MS2 gives SnV2S5Te (P3m1) a magnetic moment of 0.22 μB/atom.
PBEsol gives double perovskite LiLa2RuO6 (-2.4% (001) biaxial strain) a magnetic moment of 0.30 μB/atom.
rVV10 predicts that UO2Br (Cmcm) (+2.4% strain applied along the [100] axis) has a magnetic moment of 0.25 μB/atom.
PBEsol predicts that Mn2C (Pnnm) (uudd state) has a magnetic moment of 0.00 μB/atom.
SCAN predicts that LuCo (R-3m) has a magnetic moment of 0.50 μB/atom.
rev-vdW-DF2 gives VH4 (C2/c) (at the lattice parameters of SnH4) a magnetic moment of 0.20 μB/atom.
rVV10 predicts that Cu2RhCo4Ni (P4/mmm) has a magnetic moment of 1.04 μB/atom.
SCAN+rVV10 predicts that Ni7Sn (P-6m2) (-3.6% biaxial strain in the (0001) plane) has a magnetic moment of 0.43 μB/atom.
PBEsol+SOC predicts that Mg4VO5 (I4/m) (spins parallel) has a magnetic moment of 0.30 μB/atom.
PBEsol predicts that CrOsCo4Al2 (R-3m) has a magnetic moment of 0.95 μB/atom.
PBEsol gives Mg2ScNi9 (R-3m) (+2% biaxial strain in the (0001) plane, other dimensions held) a magnetic moment of 0.16 μB/atom.
GAM predicts that FeCo6Ni2 (Immm) has a magnetic moment of 1.65 μB/atom.